r²SCAN+rVV10 predicts that a slab model of the tetragonal ZrO2 (100) surface (P42/nmc, free-standing, 8 cation layers) (indexed with a = 3.6 Å, b = 3.6 Å, c = 5.2 Å, coverage of 3 HCl per 37 Å² on each surface) (remark: not checked against measurements; rough, as the bare film leaves this phase) has a [E(slab + n HCl) − E(bare slab) − n E(HCl)]/n of -1.487 eV.

r²SCAN+rVV10 gives a slab model of the tetragonal Hf0.5Zr0.5O2 (110) surface (P42/nmc, free-standing, 2 cation layers) (indices based on a 3.6 × 3.6 × 5.2 Å unit cell, alternating Hf/Zr layers, 2 substitution(s) of 2 F for one O per 26 Å² on each side) (remark: not checked against measurements; the film left that phase as it relaxed, and what it became depends on the search; the bare film was held to its symmetry) a reaction energy relative to the bare film per O replaced by 2 F, consuming HF and releasing H2O (negative if favorable) of -3.898 eV.

PBEsol on r²SCAN+rVV10 geometries predicts that an unsupported (001) nanosheet comprising 6 cationic layers of orthorhombic Pca21-HfO2 (c-axis polarization, 26 Å² cell, 3 H2O added to each surface, 1 H⁺ relocated from the positively poled to the negatively poled surface) (remark: not checked against measurements; rough, as the bare film leaves this phase) has a cumulative H2O adsorption energy per cell on the initially bare film (negative if energetically favoured) of -7.053 eV.